First-principles data

- isolated neutral Na–Mn atom pair, lowest state found, φ defined by V(r) = (Z_1Z_2e²/4πε_0r)φ(r): scalar-relativistic r2SCAN (remark: not checked against measurements) Coulomb screening function at an internuclear distance of 2.8 Å -0.000140
- an isolated pair of neutral I and Hf atoms, lowest electronic state found, the interaction energy over the bare nuclei's repulsion: scalar-relativistic r2SCAN (remark: not checked against measurements; lacks spin-orbit coupling, which matters here) Coulomb screening function at an internuclear distance of 1.8 Å 0.000334, Coulomb screening function at an internuclear distance of 2 Å 8e-05, Coulomb screening function at an internuclear distance of 2.2 Å -6.2e-05, Coulomb screening function at an internuclear distance of 2.4 Å -0.000137